formula; space group; method; remark; result
LaPtSb; P63/mmc; r2SCAN+rVV10; -; "free-carrier plasma frequency 1.80 eV; Fermi velocity v_F (rms) 3.49 ×10⁵ m/s; ρ_0 × λ 64.2 ×10⁻¹⁶ Ω m²; ω_p,min 1.53 eV; plasma frequency along the direction where it is highest 1.92 eV; ρλ product along the best axis 56.9 ×10⁻¹⁶ Ω m²"
K5NpF9; Cmc21; r2SCAN+U; -; "electron occupation of the 2p subshell per fluorine atom 5.7; normalized first moment of the occupied F 2p projected density of states about the VBM -3.02 eV"
TiRh4Zn3; I4/mmm; r2SCAN; -; average volume per atom 13.5 Å^3/atom
Ra2EuBiO6; R-3; HSE06; -; calculated smallest direct gap 3.47 eV
Ta4Nb2C5; C2/m; r2SCAN; metallic, and in good metals electrons carry most of the heat; "Wiedemann–Franz estimate of κ_e at T = 300 K 21 W/mK; Pugh's ratio B/G 1.52; longitudinal wave velocity 6.48 km s⁻¹; v_t 3.83 km s⁻¹; mean sound velocity v_m 4.25 km s⁻¹; Debye characteristic temperature 552 K; minimum lattice thermal conductivity 1.5 W/mK"
CsAgTiCl6; P312; r2SCAN+rVV10; -; ΔH_f -1.72 eV per atom
Y5BiS4; C2/m; r2SCAN; -; "real part of the relative permittivity at 633 nm -2.1; imaginary part of the relative permittivity at 633 nm 4.2"
BaAu4; C2/m; r2SCAN; -; "PDOS(E_F) of barium 5d orbitals per eV per atom of Ba 0.27; PDOS(E_F) of gold 5d orbitals per eV per atom of Au 0.058"
C20H24Cl2N8Ru; I4; r2SCAN+rVV10; -; "EFG V_zz (Ru) 8.71 ×10²¹ V/m²; EFG asymmetry parameter η at the Ru site 0.00; absolute value of eQV_zz/h at the ruthenium nucleus 96.9 MHz; highest ν_NQR(Ru) 29.1 MHz"
Y3Ru3Ga; Cmcm; r2SCAN; -; "average Bader charge of Y 1.57 e; average Bader charge of Ru -1.48 e; average Bader charge of Ga -0.27 e"
Ti8Ga2C3N3; P-3m1; r2SCAN; -; "electron occupation of the 2p subshell per carbon atom 3.3; occupied C 2p band center relative to the Fermi level -3.35 eV; electron occupation of the 2p subshell per nitrogen atom 4.2; occupied N 2p band center relative to the Fermi level -5.52 eV"
Rb4TlY3O8; R-3m; r2SCAN; -; average volume per atom 17.0 Å^3/atom
Ba6Bi2Te3O18; Immm; r2SCAN; -; "EFG V_zz (Bi) -1.54 ×10²¹ V/m²; EFG asymmetry parameter η at the Bi site 0.35; absolute value of eQV_zz/h at the bismuth nucleus 15.7 MHz; highest ν_NQR(Bi) 2.59 MHz"
MgCu5; R32; r2SCAN; -; "C_abs/V of a small sphere in water (400–700 nm) 23 μm²/μm³; C_abs/V of a small sphere in water (700–1350 nm) 2.2 μm²/μm³"
Y4ScSe5; I4/m; r2SCAN; -; "average Bader volume per Y atom 16.0 Å^3; average Bader volume per Sc atom 12.4 Å^3; average Bader volume per Se atom 31.2 Å^3"
Sr2Pd4Ga3Si; P-4m2; r2SCAN; -; average volume per atom 19.6 Å^3/atom
CaPd6Bi6; Immm; r2SCAN; -; "spectral reflectance R(λ) at 450 nm 55 %; spectral reflectance R(λ) at 550 nm 64 %; spectral reflectance R(λ) at 633 nm 64 %; spectral reflectance R(λ) at 650 nm 63 %"
Ca2FeWO6; P-1; HSE06; -; size of the largest magnetic moment inside any iron atomic sphere 3.43 Bohr magnetons
Ag2SbTeSe4; C2/c; r2SCAN; -; calculated E_g (with SOC) 0.00 eV
CaCu2Zn2; I4/mmm; r2SCAN; -; average volume per atom 17.2 Å^3/atom
Ba4BiP; P4/mmm; r2SCAN+rVV10; -; "free-carrier plasma frequency 2.24 eV; Fermi velocity v_F (rms) 4.17 ×10⁵ m/s; ρ_0 × λ 42.3 ×10⁻¹⁶ Ω m²; ω_p,min 2.18 eV; plasma frequency along the direction where it is highest 2.34 eV; ρλ product along the best axis 40.8 ×10⁻¹⁶ Ω m²"
ErMg2; P63/mmc; r2SCAN; -; "real part of the relative permittivity at 633 nm -3.7; imaginary part of the relative permittivity at 633 nm 8.8"
La4BiAsTe2; P2/m; r2SCAN+rVV10; -; "EFG V_zz (Bi) 3.52 ×10²¹ V/m²; EFG asymmetry parameter η at the Bi site 0.12; absolute value of eQV_zz/h at the bismuth nucleus 35.9 MHz; highest ν_NQR(Bi) 5.98 MHz; EFG V_zz (As) 0.90 ×10²¹ V/m²; EFG asymmetry parameter η at the As site 0.40"
Ta4Mn2Si5; Ibam; r2SCAN; -; net magnetic moment μ 0.00 Bohr magnetons per atom
hcp Fe; P63/mmc; r2SCAN; -; g(E_F) 1.04 per eV per atom
Ca2Mg2GeSi; P-6m2; r2SCAN; -; "absolute value of eQV_zz/h at the germanium nucleus 16.8 MHz; highest ν_NQR(Ge) 2.80 MHz; EFG V_zz (Si) 1.27 ×10²¹ V/m²; EFG asymmetry parameter η at the Si site 0.00"
AlPSe4; I222; r2SCAN+rVV10 shifted to the HSE06 gap; -; "calculated blueshift of the absorption onset from the bandgap 0.68 eV; direct-transition absorption onset at α = 10 × 10⁴ cm⁻¹ 3.68 eV; absorption coefficient at 589 nm from direct transitions 0.00 per μm; ideal PCE at 0.5 μm absorber thickness (direct transitions only) 5.8 %"
Ni2Pt; I41/amd; r2SCAN; -; "PDOS(E_F) of nickel 3d orbitals per eV per atom of Ni 1.43; PDOS(E_F) of platinum 5d orbitals per eV per atom of Pt 0.51"
Fe2AlGe; Pm-3m; r2SCAN; -; net magnetic moment μ 0.21 Bohr magnetons per atom
AgCuZrSe3; P21/m; r2SCAN; -; "d_NN(Cu–Se) 2.38 Å; d_NN(Zr–Se) 2.63 Å; d_NN(Ag–Se) 2.77 Å"
V2MoMn3B4; Amm2; r2SCAN; -; "free-carrier plasma frequency 2.88 eV; Fermi velocity v_F (rms) 2.78 ×10⁵ m/s; ρ_0 × λ 18.5 ×10⁻¹⁶ Ω m²; ω_p,min 2.42 eV; plasma frequency along the direction where it is highest 3.30 eV; ρλ product along the best axis 14.5 ×10⁻¹⁶ Ω m²"
C24H22O4; P-1; r2SCAN+rVV10; -; "average Bader volume per C atom 9.9 Å^3; average Bader volume per H atom 6.2 Å^3; average Bader volume per O atom 15.4 Å^3"